First-principles data

DFT-HSE06 run on Li2ZrN2 in P-3m1 finished: calculated band gap = 2.82 eV
r²SCAN+rVV10 run on K2NiP2 in Cmcm finished: calculated density = 2.77 g cm⁻³, energy above the convex hull of competing phases = -31 meV/atom, cohesive energy per atom = 3.35 eV per atom
DFT-r2SCAN run on scheelite-type KRuO₄ finished: calculated density = 3.37 g cm⁻³, energy above the convex hull of competing phases = -19 meV/atom, cohesive energy per atom = 4.31 eV per atom [observed: density = 3.32 g/cm³]
r²SCAN+rVV10 run on monoclinic sodium palladium bromide (NaPdBr₄) in P2₁/c, #14 finished: calculated density = 4.67 g cm⁻³, cohesive energy per atom = 2.69 eV per atom, total DOS at the Fermi energy = 0.337 per eV per atom
DFT-PBE run on Y4PtGa12 in Im-3m finished: calculated density = 7.12 g cm⁻³, energy above the convex hull of competing phases = -25 meV/atom, cohesive energy per atom = 3.79 eV per atom, total DOS at the Fermi energy = 0.19 per eV per atom
DFT-r2SCAN run on orthorhombic YFeAsN in Cmcm, #63 finished: largest atomic magnetic moment = 2.71 Bohr magnetons, spontaneous magnetization = 0.00 T, magnitude of the spin polarization at the Fermi level = 0.0 %, energy gain of the FM state over the most stable alternative spin configuration = -273 meV per magnetic atom
DFT-r2SCAN run on tetragonal Gd-Mg-Ru compound Gd₂Mg₃Ru in P4/mmm, #123 finished: ΔHf = -0.16 eV per atom
DFT-HSE06 run on orthorhombic AgTiO₂F in Pnma, #62 finished: calculated band gap = 2.62 eV
r²SCAN+rVV10 run on monoclinic OsSb₂Te in C2, #5 finished: calculated density = 9.20 g cm⁻³, cohesive energy per atom = 4.29 eV per atom
r²SCAN+rVV10 run on orthorhombic RuCl₂F in Immm, #71 finished: ΔHf = -1.15 eV per atom
r²SCAN's bands with HSE06's correction to the gap (with spin-orbit coupling) run on orthorhombic cesium nickel arsenide (Cs₂NiAs₂) in Cmcm, #63, temperature: 300, doping: 20 finished: calculated band gap with SOC (negative for band overlap) = 1.58 eV
r²SCAN+rVV10 run on monoclinic FeAlO₃(OH) in C2/m, #12 finished: largest atomic magnetic moment = 2.99 Bohr magnetons, spontaneous magnetization = 0.00 T, energy gain of the FM state over the most stable alternative spin configuration = -199.9 meV per magnetic atom
r²SCAN, harmonic run on rhombohedral lanthanum lutetium hafnium oxide (La₃LuHf₄O₁₄) in R3̄m, #166, element: Lu finished: lowest zone-center optical phonon frequency from r2SCAN (imaginary modes shown as negative) = -93 cm^-1, r2SCAN maximum zone-center phonon frequency without the nonanalytic correction = 771 cm^-1, softest cell-doubling zone-boundary phonon in r2SCAN (imaginary frequencies given as negative) = -87 cm^-1, largest-magnitude imaginary frequency in the r2SCAN phonon spectrum (shown as negative, 0 if none) = -93 cm^-1, highest r2SCAN phonon frequency = 776 cm^-1
HSE06+D3 run on cubic Ca₂Si finished: calculated band gap = 0.97 eV [observed: Ca2Si (Pnma): band gap = 0.9 eV (298 K)]
DFT-r2SCAN run on trigonal iridium germanide (IrGe₄) in P3₁21, #152 finished: ΔHf = -0.12 eV per atom
DFT-PBE run on HP-Bi₂O₃ finished: total magnetic moment per atom = 0.00 μ_B/atom
DFT-r2SCAN run on monoclinic Ti₂Si₂O₇ in C2/m, #12 finished: largest atomic magnetic moment = 0.71 Bohr magnetons, spontaneous magnetization = 0.00 T
r²SCAN+U run on FeF6 in R-3 finished: largest atomic magnetic moment = 2.38 Bohr magnetons, spontaneous magnetization = 0.51 T, magnitude of the spin polarization at the Fermi level = 100 %, energy gain of the FM state over the most stable alternative spin configuration = 7 meV per magnetic atom
r²SCAN+U run on rhombohedral cadmium nickel technetium oxide (CdNiTc₂O₆) in R3, #146 finished: calculated density = 6.90 g cm⁻³, energy above the convex hull of competing phases = 50 meV/atom
r²SCAN+D4 run on triclinic (NS₂Cl₂)₂(S₂O₆) in P1̄, #2 finished: total magnetic moment per atom = 0.00 μ_B/atom
DFT-r2SCAN run on trigonal nickel gallium tin germanide (Ni₃Ga₃SnGe₂) in P3m1, #156 finished: average energy of the filled Ni d states = -2.39 eV
DFT-r2SCAN run on monoclinic gadolinium bismuth niobium oxide (GdBiNb₂O₈) in C2, #5 finished: calculated density = 7.27 g cm⁻³, energy above the convex hull of competing phases = 9 meV/atom, cohesive energy per atom = 6.34 eV per atom
DFT-PBE run on orthorhombic tantalum nickel iridium boride (Ta₃Ni₃IrB₂) in Amm2, #38 finished: mean atomic volume = 12.3 Å³/atom
DFT-PBE run on tetragonal CuB₂PS₂ in I4̄m2, #119 finished: mean atomic volume = 13.6 Å³/atom